TaPt5, (110) thin film, thickness ≈ 14 Å, indexed as {311} in the underlying cubic cell, Ni substituted for the outermost Pt by HISS => vacuum work function 4.92 eV